We ran r2SCAN meta-GGA on CrTeBr (#12) and found that its total magnetic moment per atom is 1.00 μB per atom.
We ran DFT (PBEsol) on TiV3Mn4 (C2/m) and found that its total magnetic moment per atom is 0.05 μB per atom.
We ran BLYP on BaSrCo₄O₈ (#147) (uniaxial strain ∥ [0001]: +3%, transverse dimensions constant) and found that its total magnetic moment per atom is 0.00 μB per atom.
When Zr2Fe8SiGe3 (Amm2) (spins alternating (100) planes) is calculated with HSE06 hybrid DFT, the total magnetic moment per atom is 0.00 μB per atom.
We ran TM on Ca₃FeRuO₈ (#160) and found that its total magnetic moment per atom is 0.15 μB per atom.
We ran r2SCAN meta-GGA on NbCo₂Al (#225) (lattice parameters set to NbIr₂Al values) and found that its total magnetic moment per atom is 0.50 μB per atom. In the lab, unstrained NbCo2Al (L2_1, Fm-3m) shows a saturation moment per atom of 0.338 μB.
When TiCo₇ (#187) (biaxial ε∥ = -0.75%, (0001) plane) is calculated with r2SCAN meta-GGA (remark: doubtful), the total magnetic moment per atom is 1.22 μB per atom.
When EuPtAl2 (Cmcm) is calculated with HSE06 hybrid DFT, the total magnetic moment per atom is 1.80 μB per atom.
When MnFeSe₂ (#115) (uniaxial strain ∥ [001]: +3%, transverse dimensions constant) is calculated with HSE06+D3(BJ), the total magnetic moment per atom is 1.75 μB per atom.
When Co₄CuSn₅ (#123) is calculated with PBEsol+SOC, the total magnetic moment per atom is 0.22 μB per atom.
When Fe₂CoNiGe₈ (#71) (biaxial ε∥ = +1.6%, (010) plane) is calculated with HSE06 hybrid DFT, the total magnetic moment per atom is 0.18 μB per atom.
When Ca₄NiSe₅ (#166) is calculated with HSE06 hybrid DFT, the total magnetic moment per atom is 0.20 μB per atom.
When RbCo₃O₆ (#12) ((010) biaxial strain, ε∥ = +2%, ε⊥ = 0) is calculated with BEEF-vdW, the total magnetic moment per atom is 0.20 μB per atom.
When Ta2Re2STe7 (P3m1) is calculated with rVV10, the total magnetic moment per atom is 0.04 μB per atom.
We ran DFT-LDA on YCrFeCoC (#47) (biaxial ε∥ = -3%, (001) plane) and found that its total magnetic moment per atom is 0.24 μB per atom.
We ran WC on FeIr₄Cd₃ (#123) and found that its total magnetic moment per atom is 0.50 μB per atom.
When CaSb2RuO6 (R3) (-4.5% uniaxial strain along [0001], other dimensions held) is calculated with r2SCAN meta-GGA, the total magnetic moment per atom is 0.20 μB per atom.
We ran DFT (PBEsol) on MnAg2 (C2/m) and found that its total magnetic moment per atom is 0.00 μB per atom.
When Fe₃InCd₂ (#123) is calculated with DFT-LDA, the total magnetic moment per atom is 1.13 μB per atom.
We ran DFT (PBEsol) on Ba2MnWO6 (Fm-3m) (at 10 GPa) and found that its total magnetic moment per atom is 0.37 μB per atom.
We ran r2SCAN meta-GGA on NbFeAs (#189) (remark: not the ground state; doubtful: it relaxed to a cell whose proportions differ from the given one's by over 8%) and found that its total magnetic moment per atom is 0.81 μB per atom.
When Co6NiGe2Si2 (P3m1) is calculated with DFT (PBEsol), the total magnetic moment per atom is 0.22 μB per atom.
We ran DFT-LDA on Ti₅Co₄Al (#123) (remark: doubtful: it relaxed to a cell whose proportions differ from the given one's by over 8%) and found that its total magnetic moment per atom is 0.00 μB per atom.
We ran DFT (PBEsol) on Hf₆TiMnPd₄ (#107) (shear strain of +1.5% between the [110] and [001] directions) (remark: not the ground state) and found that its total magnetic moment per atom is 0.21 μB per atom.